Calculated properties

hydroxylated alpha-Al2O3(1-102), 4.1 terminal OH nm⁻² and 4.1 bridging OH nm⁻², ordered monolayer of the aminosilane C10H17NSi (O-H* + R-SiMe2(NMe2) → O-SiMe2R* + HNMe2, R = phenyl), 2-molecule cell, 2.74 molecules/nm²
functional: optB88-vdW on rev-vdW-DF2 geometries
remark: not checked against measurements
average reaction energy per adsorbate (uncoated surface and gas as reference, negative = favourable): -1.28 eV

bare monoclinic ZrO2(001), ordered monolayer of the carboxylic acid C7H6O2 (R-COOH → RCOO* + H*, R = phenyl, H* on a surface anion), 3.73 molecules per nm², 1 per cell
functional: BEEF-vdW on rev-vdW-DF2 geometries
remark: not checked against measurements; the surface may rebuild to a lower form; includes a rearrangement of the surface
average reaction energy per adsorbate (uncoated surface and gas as reference, negative = favourable): -1.85 eV

bare RuAl(110) surface, ordered monolayer of the phosphonic acid C11H25O4P (R-PO(OH)2 → RPO3H* + ½ H2, R = 11-hydroxyundecyl), 1-molecule cell, 3.99 molecules/nm²
functional: optB88-vdW on rev-vdW-DF2 geometries
remark: not checked against measurements; r2SCAN+rVV10's magnetism here may be an artefact
average reaction energy per adsorbate (uncoated surface and gas as reference, negative = favourable): -3.35 eV

clean rutile TiO2(110) slab, ordered monolayer of the alcohol C10H5F17O (R-OH → RO* + H*, R = 1H,1H,2H,2H-perfluorodecyl, H* on a surface anion), 2-molecule cell, 2.09 molecules/nm²
functional: optB88-vdW on rev-vdW-DF2 geometries
remark: not checked against measurements; sensitive to the slab's thickness
average reaction energy per adsorbate (uncoated surface and gas as reference, negative = favourable): -2.46 eV